Computed values

| compound | symmetry | case | method | density of states N(E) averaged over approximately EF ± 0.2 eV [states/eV per atom] | average electron speed at the Fermi level [10⁵ m/s] | degree of spin polarisation around EF [%] | max. atomic spin moment ms [Bohr magnetons] | Hill shear modulus [GPa] | Young's modulus (Voigt–Reuss–Hill average) [GPa] |
|---|---|---|---|---|---|---|---|---|---|
| CsCl-type CoSi | Pm-3m | on the lattice of CoAl | DFT-LDA | 0.987 | 2.595 | -43.10 | 0.376 | 28.21 | 80.29 |